According to r²SCAN ΔSCF on r²SCAN+rVV10 geometries, an N atom (in N2O; bonded to N and O) of reacted N2O (turned into CH3N2O (with CH3 from the slab, on Si)) on (101)-oriented α-cristobalite SiO2 with 4.9 × 10¹⁴ surface Si-CH3 groups/cm² (at a coverage of 0.61/nm²) (remark: not checked against measurements; other products may be lower; less sure, as electrons probably drifted into a level that the hole pulls down) has a core-level N 1s binding-energy shift (relative to N bonded to N and O in gaseous N2O) of -5.51 eV and a final-state (screening) part of the N 1s shift (relative to N bonded to N and O in gaseous N2O) of -2.39 eV. At the HSE06 ΔSCF on r²SCAN+rVV10 geometries level, an N atom (in ClH7HfN3Si; bonded to H, Si and Hf) of the adsorbed product of the step Hf-N-H* + SiH2Cl2 → Hf-N-SiH2Cl* + HCl (earlier: HfCl4 binds at N-H and loses Cl as HCl, then NH3 replaces the grafted group's Cl with NH2, releasing HCl (three times)) on β-Si3N4 (0001) with surface densities of 6.0 nm⁻² for NH2 and 6.0 nm⁻² for NH (at a coverage of 0.67/nm²) (remark: not checked against measurements; the product may have lower forms) shows a ΔBE(N 1s) vs. gas-phase NH3 (reference N bonded to 3 H) of -5.58 eV. According to HSE06 ΔSCF on r²SCAN+rVV10 geometries, an N atom (in C3H10NSi; bonded to H and Si, and to Hf of the surface) of reacted SiMe3(NHSiMe3) (split into C3H9Si (on O) and C3H10NSi (on Hf)) on clean m-HfO2(-111) (at a coverage of 0.76/nm²) (remark: not checked against measurements; other products may be lower) has a core-level N 1s binding-energy shift (relative to N bonded to H and 2 Si in gaseous SiMe3(NHSiMe3)) of -1.42 eV. At the PBEsol ΔSCF on r²SCAN geometries level, the N(i)–N(i) pair in 2H-aluminum nitride (charge -2, atom: N with 4 Al at 1.81 to 2.15 Å, 2.4 Å from the defect) (remark: such values missed their lab check) shows a N 1s XPS chemical shift relative to the defect-free host of -1.71 eV. According to PBEsol ΔSCF on r²SCAN+rVV10 geometries, an N atom (bonded to 2 C, and to Al of the surface) of intact adsorbed imidazole on amorphous Al2O3 with 7.2 OH per nm² (coverage 0.90 per nm²) (remark: not checked against measurements; one small patch, and a learned potential made the glass; the surface is metastable, as it has a lower form) has a core-level N 1s binding-energy shift (relative to N bonded to 2 C in gaseous imidazole) of 1.07 eV. According to HSE06 ΔSCF on r²SCAN geometries, the P(N)–V(N) pair in α-gallium nitride (charge +1, atom: N with 4 Ga at 1.91 to 1.99 Å, 3.2 Å from the defect) (remark: such values missed their lab check) has a N 1s XPS chemical shift relative to the defect-free host of 0.61 eV.